First-principles data

compound; space group; system; method; remark; result
monoclinic ZrO2; P21/c; Hf on Zr's site next to a vacancy of O, charge +2, on the O site with 3 Zr at 2.05 to 2.16 Å, atom: Zr with 6 O at 2.04 to 2.22 Å, 2.3 Å from the defect; r2SCAN meta-GGA; -; "Zr Bader charge q (ground state) 2.60 e; Bader charge difference Δq of Zr (defective minus pristine crystal) -0.06 e"
H-passivated GaN(0001̄); -; reaction InCH3(g) + H* → InH(CH3)* (insertion in a surface bond) at a surface N atom, θ_H = 0.75 ML, cell area 1.05 nm²; transition-state theory on r²SCAN+rVV10; not checked against measurements; "log10(rate/s⁻¹) per free site from the gas at 1 Torr, 700 °C 1.2; log10(rate/s⁻¹) per free site from the gas at 1 Torr, 900 °C 1.5; log10(rate/s⁻¹) per free site from the gas at 1 Torr, 1100 °C 1.7; log₁₀ of the first-order rate constant for reaction from the adsorbed state, in s⁻¹, at 700 °C 5.9; log₁₀ of the first-order rate constant for reaction from the adsorbed state, in s⁻¹, at 900 °C 7.2; log₁₀ of the first-order rate constant for reaction from the adsorbed state, in s⁻¹, at 1100 °C 8.1"
aqueous hydrolysis of the silicon model compound SiH₂(SiH₃)-SiH₃ at the Si-Si bond; -; 2 additional explicit water molecules, pure water, direct pathway without an adduct; PBE0-D3(BJ)/SMD//B3LYP-D4; "this method missed its lab check; the change with temperature is unreliable"; "base-10 logarithm of the per-bond Eyring rate (s⁻¹) in neat water at 80 °C -10.1; base-10 logarithm of the per-bond Eyring rate (s⁻¹) in neat water at 160 °C -7.3"
clean Si(100)-p(2×2) buckled-dimer surface after addition of 6.8 HF per nm²; -; recoil ejection of H from the surface, single trajectory, H bonded to 1 surface Si atom and 1.88 Å lower than the highest atom, given 3.729 eV of kinetic energy along the outward normal, 1.18 nm² supercell, T = 0 K; r²SCAN molecular dynamics; -; "mag. moment on the H (atomic spheres, 42.91 fs) 0.38 μ_B; mag. moment on the H (atomic spheres, 53.41 fs) 0.38 μ_B; mag. moment on the H (atomic spheres, 62.41 fs) 0.38 μ_B"
Ga₂O₃ (amorphous); -; "Ga atom (bonded to 4 O; 3.68 Å from the defect) at an O vacancy holding one H (charge +1; as H on metal; the missing O was bonded to 3 Ga; nearest metals Ga at 1.8 Å, Ga at 2.1 Å, Ga at 2.4 Å, Ga at 3.2 Å and Ga at 3.5 Å)"; HSE06 on r²SCAN geometries; "such values missed their lab check; a learned potential made the glass"; nuclear quadrupole coupling constant C_Q of ⁷¹Ga -25.1 MHz
amorphous oxide of Ga and Zn in the atomic ratio 1:1; -; "Ga atom (bonded to 4 O; 3.59 Å from the defect) at interstitial H (charge -1; as a hydroxyl; nearest metals Ga at 2.5 Å, Zn at 2.6 Å, Zn at 2.7 Å, Ga at 2.7 Å and Ga at 3.6 Å)"; LAK on r²SCAN geometries; "such values missed their lab check; a learned potential made the glass; metals trap two of the electrons; includes a lasting rearrangement of the glass"; nuclear quadrupole coupling constant C_Q of ⁷¹Ga -16.3 MHz
beta-N₄Si₃; -; nitrogen vacancy complexed with an aluminum-for-silicon substitution, charge -1, Cs symmetry, local vibrational mode: the 2nd highest of 2, mostly of atoms other than the defect's Al, in a phonon gap; r2SCAN meta-GGA; -; "fractional contribution to the mode's kinetic energy from the larger contributor of 2 nitrogen atoms 1.88 Å from the defect's aluminum 0.45; modal KE fraction (nearby Si, maximum of 3 values) 0.10; mode kinetic energy fraction on N at 1.88 Å from the defect Al atom (lower value of 2 such neighbors) 0.09; mode kinetic energy fraction on the 2nd-largest contributor of 3 nearby Si atoms 0.08; fraction of the mode's kinetic energy localized on the defect's Al atom 0.04; mode kinetic energy fraction on N at 1.90 Å from the defect's Al 0.03"
N₆Ta₅; P6₃/mcm; lanthanum-for-tantalum substitution, lowest-energy inequivalent site; PBEsol on r²SCAN geometries; not checked against measurements; dissolution energy of La with elemental bulk La and Ta as reference states 1.74 eV